Calculated properties

Task: estimate the HSE06 result for ScCrCl6 in C2.
Answer: calculated layer band gap 4.25 eV

Task: estimate the HSE06 result for Y2GeI2 in #166.
Answer: calculated layer band gap 0.61 eV

Q: What does HSE06 give for zirconium nitride chloride in #59?
A: The calculated layer band gap is 2.93 eV.

Q: What does HSE06 give for PbGeS3 in #14?
A: The calculated layer band gap is 3.14 eV.

Task: estimate the HSE06 result for AuAlS2 in Ibam.
Answer: calculated layer band gap 2.87 eV

Q: What does r2SCAN+U+rVV10 give for Mn3F8 in #9?
A: The calculated layer band gap is 1.31 eV and the calculated layer least direct gap within one spin is 1.43 eV.

Task: estimate the r2SCAN+rVV10 result for ruthenium(III) iodide in #148.
Answer: calculated layer band gap 0.00 eV and calculated layer gap of one spin 1.93 eV

Q: What does r2SCAN+rVV10 give for AuBi3 in #11?
A: The calculated layer band gap is 0.00 eV.

Task: estimate the HSE06 result for SnS in Cmcm.
Answer: calculated layer band gap 2.51 eV

Q: What does HSE06 give for Ca(H2PO4)2·H2O in P-1?
A: The calculated layer band gap is 6.88 eV.

Task: estimate the r2SCAN+rVV10 result for MnSbTe4 in #12.
Answer: calculated layer band gap 0.00 eV

Q: What does HSE06 give for BaSeS in #63?
A: The calculated layer band gap is 2.34 eV.

Task: estimate the HSE06 result for YOI in P4/nmm.
Answer: calculated layer band gap 4.56 eV

Q: What does HSE06 give for zirconium dichloride in #160?
A: The calculated layer band gap is 1.57 eV.

Task: estimate the HSE06 result for CdC2H3PO3·H2O in #31.
Answer: calculated layer band gap 5.80 eV

Q: What does HSE06 give for Fe(OH)Br in #12?
A: The calculated layer band gap is 3.89 eV.

Q: What does r2SCAN+rVV10 give for Ni2Al2Se5 in #164?
A: The calculated layer band gap is 0.67 eV and the calculated layer least direct gap is 1.19 eV.

Task: estimate the HSE06 result for ordered Mg0.25Cd0.75Cl2 in #166.
Answer: calculated layer band gap 5.58 eV

Q: What does HSE06 give for PdSnS4 in #10?
A: The calculated layer band gap is 1.66 eV.

Task: estimate the HSE06 result for Pb4Bi2S7 in R-3m.
Answer: calculated layer band gap 1.03 eV

Task: estimate the HSE06 result for Ca3VCl8 in #166.
Answer: calculated layer band gap 4.51 eV

Task: estimate the HSE06 result for GaSbO3 in R-3.
Answer: calculated layer band gap 5.24 eV

Q: What does HSE06 give for C12H8CuN4O2 in P21?
A: The calculated layer band gap is 3.34 eV.

Task: estimate the r2SCAN+rVV10 result for SnGe2I6 in #12.
Answer: calculated layer band gap 2.14 eV, calculated layer least direct gap 2.37 eV and calculated layer band gap with spin-orbit coupling 2.01 eV

Q: What does HSE06 give for silver(II) nitrate in #14?
A: The calculated layer band gap is 1.81 eV.

Task: estimate the HSE06 result for Cu2WTe4 in #111.
Answer: calculated layer band gap 1.19 eV

Task: estimate the HSE06 result for MnMoSe4 in Cm.
Answer: calculated layer band gap 0.25 eV

Task: estimate the HSE06 result for BaRe2O8 in P-3m1.
Answer: calculated layer band gap 5.95 eV

Task: estimate the HSE06 result for C4H3N3O4Zn in #29.
Answer: calculated layer band gap 3.51 eV

Q: What does HSE06 give for NbOI2 in C2?
A: The calculated layer band gap is 1.80 eV.

Task: estimate the r2SCAN+rVV10 result for Pd2TeSe6 in P-31m.
Answer: calculated layer band gap 0.35 eV and calculated layer band gap with spin-orbit coupling 0.33 eV

Q: What does HSE06 give for KNbOBr2Cl2 in #5?
A: The calculated layer band gap is 3.08 eV.